DFT results

| Formula | System | Method | Remark | Result |
|---|---|---|---|---|
| (101) face of α-cristobalite (SiO2) bearing 4.9 NH2 per square nanometre | reaction N-H* + WF6 → N-WF5* + HF (first ligand exchange), computational cell spanning 1.63 nm^2 | r2SCAN+rVV10 | the surface is metastable, as it has a lower form | reaction-induced change in the cell's outward surface dipole, with any gaseous byproduct removed, relative to the surface before the step -0.79 e Å |
| HfO2 (hafnia) | PKA on the O sublattice, m-phase (baddeleyite), a < b < c, β = 99°, 3 hafnium neighbours, supercell of 192 atoms at 0 K, launched along [0.28 -0.91 -1], 45° from pointing at a bonded neighbour, closest approach of the path line 0.3 Å to the O atom 2.5 Å ahead | r2SCAN molecular dynamics | this method missed its lab check in oxides; the pseudopotentials are a few % off in the closest collision | displacement threshold energy E_d for creating a stable defect of any kind 37.4 eV; displacement threshold energy E_d for creating a Frenkel pair of any atom 37.4 eV |